Computed values

additional B atom in a-TiN, averaged over the simulated samples; r2SCAN on a learned potential's geometries (remark: an unconverged hop may be higher; a learned potential made the glass); average hopping distance along the lowest-barrier endless path 1.1 Å